DFT results

| compound | symmetry | system | theory | remark | result | lab value |
|---|---|---|---|---|---|---|
| TiPb2O6 | No. 162 | - | DFT (LDA) | - | formation energy -1.83 eV/atom | - |
| MoS3 | No. 173 | - | PBEsol+DMFT | - | calculated band gap 0.51 eV | - |
| double perovskite Ba2ScNbO6 | No. 225 | - | DFT (r2SCAN) | - | lowest optical phonon at the zone centre (negative if imaginary) 109.8 cm⁻¹; mean electronic relative permittivity 4.757; long-wavelength refractive index (mean over directions) 2.181; birefringence (extraordinary less ordinary index) 0.000 | - |
| Ca2Cu2SbAs | Imma | - | DFT-PBEsol | - | density of states within about 0.4 eV of the Fermi level 0.150 states/eV per atom; shear modulus (Hill average) 37.10 GPa; Young's modulus (Hill average) 92.97 GPa; highest zone-centre vibration of the computed cell 228.0 cm⁻¹; energy of mixing from CaCuAs and CaCuSb in the P4/nmm structure 11.24 meV/atom; Poisson's ratio (Hill average) 0.253 | - |
| Si2Ge3C | No. 8 | - | DFT-PBEsol | - | bulk modulus 101 GPa | - |
| MgZr4InC2 | No. 187 | - | DFT-PBEsol | - | density of states within about 0.2 eV of the Fermi level 0.607 states/eV per atom | - |
| orthorhombic LaYO3 | - | -1.2% biaxial strain in the (001) plane | DFT (r2SCAN) | - | longest distance from Y to its first shell of neighbours 2.270 Å; strain normal to the (001) plane 1.042 % | - |
| CS2 | No. 205 | - | HSE06+D3 | - | calculated smallest direct gap 4.496 eV | - |
| HfZrTa2Ge2 | I4mm | - | MS0 | - | density of states within about 0.2 eV of the Fermi level 0.447 states/eV per atom | - |
| Cd4SSeTe2 | No. 160 | -1% biaxial strain in the (0001) plane | hybrid DFT (HSE06) | - | strain normal to the (0001) plane 0.800 % | - |
| In4GaP3Sb2 | No. 160 | at 2 GPa | MACE-MPA-0 (machine-learned potential) | - | volume 28.2 Å³/atom | - |
| TaNb3AsBi3 | No. 25 | - | PET-OMat-S (machine-learned potential) | - | shear modulus (Hill average) 50.53 GPa; Young's modulus (Hill average) 132.7 GPa; Poisson's ratio (Hill average) 0.313; longitudinal speed of sound in a polycrystal 4.124 km/s; transverse speed of sound in a polycrystal 2.151 km/s; elastic Debye temperature 255.4 K | - |
| CsRbIn2I6 | No. 8 | - | DSH | - | calculated smallest direct gap 4.389 eV | - |
| BaSr2ZrAl2O9 | No. 164 | -1% biaxial strain in the (0001) plane | PET-OMat-S (machine-learned potential) | - | lowest optical phonon at the zone centre (negative if imaginary) 97.84 cm⁻¹ | - |
| Fr2AgAsCl6 | Fm-3m | - | PBEsol+SOC | - | volume 27.6 Å³/atom | - |
| Mo3Rh | No. 71 | - | DFT (LDA) | - | formation energy 0.09 eV/atom | - |
| HgTl2ClF | No. 119 | - | DFT-PBEsol | - | highest zone-centre vibration of the computed cell 206.5 cm⁻¹ | - |
| HgZn2CdSSe3 | Cm | -0.75% biaxial strain in the (001) plane | Stillinger-Weber (force field) | without LO-TO splitting | highest zone-center phonon 425 cm-1 | - |
| Al4P2AsSb | R3m | at 8 GPa | DFT (r2SCAN) | - | lattice constant a 3.906 Å; lattice constant c 38.51 Å; density 3.589 g/cm³; mean distance to the nearest neighbour 2.359 Å; shortest distance from Sb to its first shell of neighbours 2.506 Å; longest distance from Sb to its first shell of neighbours 2.571 Å | - |
| Ga2AlAsSb2 | No. 44 | - | HISS | - | calculated band gap 1.24 eV | - |
| Zr2CTe | No. 194 | - | DFT-PBEsol | - | volume 17.6 Å³/atom | - |
| zircon-type BiVO4 | - | +0.75% biaxial strain in the (001) plane | DFT (r2SCAN) | - | lowest optical phonon at the zone centre (negative if imaginary) 63.79 cm⁻¹ | - |
| CaCu2O4 | No. 88 | - | AM05 | - | calculated smallest direct gap 0.624 eV | - |
| BaPdNiSi | No. 160 | - | hybrid DFT (HSE06) | - | calculated band gap 0.00 eV | - |
| Sc2S2Te | No. 71 | - | DFT-PBEsol | - | bulk modulus 53 GPa | - |
| Zn2ScNO2 | No. 36 | on the lattice of Zn2GaNO2 | hybrid DFT (HSE06) | - | mean distance to the nearest neighbour 1.940 Å; mean distance from the Sc site to its 4 nearest neighbours 2.007 Å | - |
| Ga4AlN5 | No. 82 | - | hybrid DFT (HSE06) | - | density 5.589 g/cm³; mean distance to the nearest neighbour 1.916 Å; lattice constant a 7.068 Å; lattice constant c 4.471 Å; mean distance from the N site to its 4 nearest neighbours 1.936 Å | - |
| Cs2TaOF5 | I4mm | - | DFT (r2SCAN) | - | lowest optical phonon at the zone centre (negative if imaginary) 24.62 cm⁻¹; mean electronic relative permittivity 2.148; long-wavelength refractive index (mean over directions) 1.466; birefringence (extraordinary less ordinary index) 0.036 | - |
| WMoSi2 | Imm2 | on the lattice of WTiSi2 | DFT (r2SCAN) | - | density of states within about 0.2 eV of the Fermi level 0.740 states/eV per atom; mean Fermi velocity 5.073 10⁵ m/s; Drude plasma energy (mean over directions) 6.414 eV; resistivity times mean free path, ρλ (mean over directions) 6.858 10⁻¹⁶ Ω m² | - |
| Ti3Ru | No. 71 | - | DFT-PBEsol | - | density of states within about 0.2 eV of the Fermi level 1.095 states/eV per atom; mean Fermi velocity 2.766 10⁵ m/s; shear modulus (Hill average) 77.66 GPa; Young's modulus (Hill average) 200.3 GPa; Drude plasma energy (mean over directions) 4.425 eV; resistivity times mean free path, ρλ (mean over directions) 8.634 10⁻¹⁶ Ω m² | - |
| Mn2B | No. 140 | +2% biaxial strain in the (100) plane | AM05 | - | calculated band gap 0.00 eV | unstrained Mn2B (phase not stated): band gap = 0 eV (a metal, no gap) |
| FeB | No. 187 | +2.25% biaxial strain in the (11-20) plane | MS-PBEl | - | calculated band gap 0.00 eV | unstrained FeB (Pnma): band gap = 0 eV (a metal, no gap) |